DFT results

compound	space group	system	method	remark	result
alpha-SrSiO₃	-	Ag_{Sr} (site 2 of 2), site fraction 1/6	r2SCAN	-	total magnetic moment per cell 1 μB; maximum local spin moment 0.488 μB
In₄P₂AsSb	I4̄	Si_{P} (site 1 of 2), site fraction 1/10	r2SCAN	-	ΔE_sub 1.7 eV
CaSn₂Br₆	C2/m	sheet, 2-layer	r²SCAN-L	-	ionisation energy 6.6 eV
Fe₂PdNi₆(001) slab	C2/m	21.4 Å slab	r2SCAN	doubtful: it includes the strain energy of another functional's geometry	surface energy σ 2.8 J m⁻²
UNi₃Pt₂	Imm2	-	PBEsol	doubtful	density of electronic states g(E) within roughly 0.4 eV on either side of the Fermi level 1.294 states/eV per atom; enthalpy of mixing ΔH_mix from the F4̄3m end members UPt₅ and UNi₅ -0.570 meV/atom
Sr₂Cu₄GeAs₃	P4̄m2	neutral V_{Cu} (site 3 of 3), 30-site supercell	PBEsol	-	density of electronic states g(E) within roughly 0.4 eV on either side of the Fermi level 0.334 states/eV per atom
TlGaF₆	R3̄	neutral V_{Tl}, 32-site supercell	LDA	-	total magnetic moment per cell 3 μB; maximum local spin moment 0.377 μB
Cu₂GeS₃	Imm2	Si_{Cu}, 25% Si doping	TM	-	density of electronic states g(E) within roughly 0.4 eV on either side of the Fermi level 0.348 states/eV per atom